First-principles data

1. interstitial H in amorphous InGaZnO4 (cooled at 3 K/ps), 168-atom sample no. 5: HSE06 (relaxed in HSE06) + transition-state theory with r2SCAN prefactors (remark: a learned potential made the glass; the activation energy is too high, to judge by measurements; the highest saddle's energy is only estimated) activation energy for defect diffusion (charge +1, 100–400 °C) 1.01 eV, log D$_0$ (base 10, D$_0$ in cm²/s) from the Arrhenius relation D = D$_0$ exp(-E$_a$/kT), q = +1, 100 to 400 °C -1.7